Simulation summary

the reaction CH3CH(CH3)NCHCH* → CH3CH(CH3)N* + C2H2* on Al-terminated Ni2Al3(10-11); harmonic transition-state theory on r2SCAN+rVV10//rev-vdW-DF2 (remark: the same calculation in rev-vdW-DF2 missed its lab check on barriers); log10(kf/s⁻¹) at 200 °C: 0.5; log10(kf/s⁻¹) at 300 °C: 2.7; log10(kf/s⁻¹) at 400 °C: 4.2; lg(k_rev/s⁻¹) at 300 °C, site-normalised, unit coverages: -3.8
the reaction SiF* → F* + Si* on Si-terminated ZrSi2(021) (axes c < a < b); rev-vdW-DF2 (remark: this method missed its lab check); reaction barrier measured from the adsorbed reactant: 1.08 eV
a free-standing (100) film of 6 cation layers cut from antipolar orthorhombic (Pbca) Hf0.5Zr0.5O2, indexed on a 10.0 × 5.2 × 5.1 Å cell, Hf and Zr in alternate planes, with 4 H2O taken up on each face per 27 Å² cell; r2SCAN+rVV10 (remark: this method missed its lab check; the bare film is only metastable); mean H2O uptake energy per molecule, relative to the adsorbate-free film (negative if downhill): -1.338 eV
4H-SiC in P63mc, Cl on C's site next to vanadium (V, which isn't a vacancy) on Si's site, 4H polytype, charge +1, spin 3/2, on the quasi-cubic site of C and the quasi-cubic site of Si, about Cs symmetry; DD-PBE0 on HSE06 geometries; total spin-up minus spin-down population of the C atoms: 0.34 electrons; total spin-up minus spin-down population of the Cl atoms: 0.06 electrons; total spin-up minus spin-down population of the Si atoms: 0.85 electrons; total spin-up minus spin-down population of the V atoms: 1.75 electrons
beta-Ga2O3 in C2/m, Li on Ga's site next to N on O's site, charge +2, spin 1/2, on the Ga site with 4 O at a mean 1.84 Å and the O site with 3 Ga at a mean 1.87 Å, about C1 symmetry, nucleus: Ga with 6 O at 1.91 to 2.17 Å, 3.03 Å from the atom with the most spin; HSE06 hybrid DFT (remark: the isotropic part lacks core polarization); smallest-magnitude principal value of the ⁶⁹Ga hyperfine tensor: 30.5 MHz; gallium-69 hyperfine parameter along the principal axis of second-strongest coupling: 31.0 MHz; ⁶⁹Ga principal hyperfine coupling constant (largest in magnitude): 43.3 MHz
GaSb (F-43m) with Be replacing 1.56% of the Ga atoms (2.7×10²⁰ cm⁻³), periodic impurities in the neutral charge state, lattice vectors from r2SCAN+rVV10 before doping; r2SCAN meta-GGA (remark: not checked against measurements); calculated bandgap shift caused solely by the dopants' lattice strain: 0.033 eV
monoclinic ZrO2 in P21/c, Sc replacing Zr neighboring H at an interstitial site, charge -1, spin 1/2, about C1 symmetry, nucleus: Zr with 7 O at 2.13 to 2.26 Å, with the most spin; DD-PBE0 on HSE06 geometries (remark: hardly checked against measurements for such a metal; this charge is never the stable one; the orbital term is left out, and may be large; the isotropic part lacks core polarization); axial hyperfine parameter b of ⁹¹Zr (defined by A∥ = a + 2b): -10.9 MHz
am-In2O3, O atom (bonded to 4 In at 2.08 to 2.21 Å), non-defective cell, melt-quench realization 7; LAK on r2SCAN geometries (remark: such values missed their lab check; a learned potential made the glass); ¹⁷O quadrupole coupling C_Q (eQV_zz/h): -2.08 MHz
O interstitial defect in the vicinity of the orthorhombic Hf0.5Zr0.5O2(100)/a-Al2O3 interface, 4.1 Å into the amorphous Al2O3 from interface 1, bonded to 3 Al at charge 0, bonded to 3 Al at charge -2, Fermi level at the VBM of orthorhombic Hf0.5Zr0.5O2, against O2 molecules; HSE06 hybrid DFT (remark: one site in one model; the defect moves or rebonds away from this site; not checked against measurements); defect formation energy in charge state 0: 0.92 eV
In-Zn-O in the amorphous phase (In:Zn at. ratio 5:1), In atom (neighbours O at 2.11, 2.12, 2.17, 2.24 and 2.39 Å; H at 1.81 Å; nearest metal In at 3.29 Å; 1.81 Å from the defect) at interstitial H (charge -1; as H on metal; nearest metals In at 1.8 Å, In at 2.1 Å, In at 2.8 Å, In at 3.1 Å and In at 3.2 Å); r2SCAN meta-GGA (remark: not checked against measurements; a learned potential made the glass; usually not the lowest form at this charge; without the cell's charged background, about 0.2 eV higher per unit of positive charge; with the core hole its sign may differ); initial-state contribution to the In 1s binding energy shift from the average over In atoms in the defect-free film: -0.21 eV; initial-state In 1s core-level binding energy shift relative to the same atom in the defect-free structure: -0.16 eV
HfO2 (hafnium oxide) in Pca21, Sr replacing Hf, N↑ − N↓ equivalent to 1 μB at q = -1 and 0 μB at q = -2; HSE06 hybrid DFT (remark: one charge is never the lowest (negative U)); generalised configuration coordinate offset ΔQ between the -1 and -2 charge states: 3.38 amu^½ Å; largest single-atom relaxation between charge states -1 and -2: 0.25 Å
wurtzite CdS in P63mc, Gd on Cd's site; HSE06 + a hydrogenic model with r2SCAN's band mass (remark: this method missed its lab check; 4f levels left out); (+1/0) level relative to the valence band maximum: 2.20 eV; (+1/0) level's depth below the conduction band minimum: 0.03 eV
C in Fd-3m, O on C's site next to S on C's site, charge +1, spin 1/2, about Cs symmetry, nucleus: C with 4 C at 1.54 to 1.55 Å, 2.51 Å from the atom with the most spin, mean of 2 alike; PBEsol on HSE06 geometries; carbon-13 contact hyperfine coupling: 15.3 MHz; dipolar ¹³C hyperfine coupling constant T (A∥ = a_iso + 2T): 1.36 MHz; Voronoi spin population of the atom: 0.010 electrons
rutile GeO2, Gd replacing Ge; r2SCAN meta-GGA; number of unpaired spins in the 0 charge state (4f electrons not counted): 1; number of unpaired spins in the -1 charge state (4f electrons not counted): 0.0
Ni-Al compound NiAl in Pm-3m, under uniaxial tension along [221], all other stress components relaxed; DFT (PBEsol) (remark: not checked against measurements; in r2SCAN an instability sets in before the peak); engineering tensile strain at peak stress: 20 %
C-type Y2O3, Mn at an interstitial site, in the lowest-energy configuration along its migration path; HSE06 hybrid DFT (remark: a rival form or path lies close; not checked against measurements); trace of the relaxation volume tensor for q = +2, EF at the VBM: 12.3 Å^3; ΔV_rel (q = +2, EF = EC): 21.6 Å^3